Task: estimate the harmonic transition-state theory on r2SCAN+rVV10//rev-vdW-DF2 result for the surface reaction Rh(CH2CHCH2)3(ads) + O(ads) → Rh(CH2CHCH2)2(ads) + CH2CHCH2O(ads) on Rh(111) (remark: the same calculation in rev-vdW-DF2 missed its lab check on barriers; a lower path, on which other bonds change too, may exist; the barrier may be far too high, as the path may not begin at the reactant's lowest pose; only an estimate, as no saddle converged; the slab's lower magnetic state isn't used).
Answer: common logarithm of the rate constant of the forward reaction in s⁻¹ per site, at 200 °C and unit coverages 2.8, common logarithm of the rate constant of the forward reaction in s⁻¹ per site, at 300 °C and unit coverages 4.6 and common logarithm of the rate constant of the forward reaction in s⁻¹ per site, at 400 °C and unit coverages 5.8

Q: What does harmonic transition-state theory on RPBE//rev-vdW-DF2 give for CH2CH(a) → CH2(a) + CH(a), CoSi2(110), Co/Si termination?
A: The log10 kf(200 °C) in s⁻¹ is 0.6, the log10 kf(300 °C) in s⁻¹ is 2.8, the log10 kf(400 °C) in s⁻¹ is 4.3 and the base-10 logarithm of the per-site reverse rate constant in s⁻¹ at 300 °C and unit coverages is 2.0.

Q: What does harmonic transition-state theory on optB88-vdW//rev-vdW-DF2 give for CH3CH2OH* → CH2CH2OH* + H* on Mo(110) precovered with 10.7 O/nm² (surface cell area 1.12 nm²) (remark: the same calculation in rev-vdW-DF2 missed its lab check on clean surfaces' barriers; the layer has a lower arrangement that the search missed; the layer rearranges into a higher form than its reference, and a lower one may exist)?
A: The log10 kf(200 °C) in s⁻¹ is 1.3, the log10 kf(300 °C) in s⁻¹ is 3.1 and the log10 kf(400 °C) in s⁻¹ is 4.4.

Task: estimate the harmonic transition-state theory on optB88-vdW//rev-vdW-DF2 result for the reaction Ni(tmeda)(C2H5)Cl* → Ni(tmeda)Cl* + C2H5* on Ni(111) (tmeda: tetramethylethylenediamine) (remark: the same calculation in rev-vdW-DF2 missed its lab check on barriers; the barrier may be too low, as DFT didn't follow the whole path).
Answer: log10 kf(200 °C) in s⁻¹ 10.8, log10 kf(300 °C) in s⁻¹ 11.1, log10 kf(400 °C) in s⁻¹ 11.3 and base-10 logarithm of the per-site reverse rate constant in s⁻¹ at 300 °C and unit coverages 5.0

Q: What does harmonic transition-state theory on r2SCAN+rVV10//rev-vdW-DF2 give for the reaction MoF5* → MoF4* + F* on Si-terminated Mo3Si(110) precovered with 14.8 H per nm² (1.35 nm² cell) (remark: the same calculation in rev-vdW-DF2 missed its lab check on clean surfaces' barriers; the layer rearranges into a higher form than its reference, and a lower one may exist; it may split as it lands; may be too fast, as any rise to the separated fragments isn't counted; further bonds break past the saddle)?
A: The log10 kf(200 °C) in s⁻¹ is 8.6, the log10 kf(300 °C) in s⁻¹ is 9.4 and the log10 kf(400 °C) in s⁻¹ is 10.0.

Task: estimate the harmonic transition-state theory on rev-vdW-DF2 result for the reaction Ni(CH3CH(CH3)NCHCHNC(CH3)CH3)(iPr-dad)* → Ni(iPr-dad)* + CH3CH(CH3)NCHCHNC(CH3)CH3* on Ni/Si-terminated NiSi(010) (axes b < a < c) (iPr-dad: 1,4-diisopropyl-1,4-diazabutadiene) (remark: this method missed its lab check on barriers).
Answer: log10 kf(200 °C) in s⁻¹ 10.7, log10 kf(300 °C) in s⁻¹ 11.1 and log10 kf(400 °C) in s⁻¹ 11.4

Task: estimate the harmonic transition-state theory on r2SCAN+rVV10//rev-vdW-DF2 result for the surface reaction RuCl4(ads) + H(ads) → RuCl3(ads) + HCl(ads) on Ru(0001) bearing 11.8 preadsorbed H per nm² (surface cell area 1.02 nm²) (remark: the same calculation in rev-vdW-DF2 missed its lab check on clean surfaces' barriers; the barrier may be too high, as the path starts above the reactants' lowest state; the barrier may be too low, as DFT didn't follow the whole path; DFT didn't follow the whole path; may be too fast, as any rise to the separated fragments isn't counted).
Answer: common logarithm of the rate constant of the forward reaction in s⁻¹ per site, at 200 °C and unit coverages -12.1, common logarithm of the rate constant of the forward reaction in s⁻¹ per site, at 300 °C and unit coverages -7.4 and common logarithm of the rate constant of the forward reaction in s⁻¹ per site, at 400 °C and unit coverages -4.2

Task: estimate the harmonic transition-state theory on rev-vdW-DF2 result for SiH3N(CH3)2* → N(CH3)2* + SiH3* on Si-terminated TaSi2(10-12) with 7.9 CH3O nm⁻² preadsorbed (surface cell area 1.53 nm²) (remark: this method missed its lab check on clean surfaces' barriers; the surface itself rearranges; the layer rearranges into a lower form than its reference; an adsorbed state may be short-lived; it may split as it lands; the layer has a lower arrangement that the search missed; counts from the reactant's rearranged layer; the top may be too high, as its layer is in a higher form than the reactant's; the search may have missed a lower arrangement of the layer; may include a further rebuilding of the surface; only an estimate, as no saddle converged; may be too fast, as any rise to the separated fragments isn't counted).
Answer: log10 kf(200 °C) in s⁻¹ -4.5, log10 kf(300 °C) in s⁻¹ -2.1 and log10 kf(400 °C) in s⁻¹ -0.5